Q: What does rev-vdW-DF2 give for the band of the Si-O stretch of OH bonded to Hf and Si (mixed with the motion of the slab's own bonds; bend of OH bonded to Si; 2 modes per cell) at the reacting site after the step O-HfCl3* + N2H4 → O-HfCl2(NHNH2)* + HCl (earlier: HfCl4 binds at O-H and loses Cl as HCl) on α-cristobalite SiO2(101) with 4.9 single silanols per nm² (1.6 nm² cell) (remark: such values missed their lab check in r2SCAN+rVV10; the product may have lower forms; less sure, as it couples to atoms that were held)?
A: The harmonic vibrational frequency (intensity-weighted average) is 808 1/cm.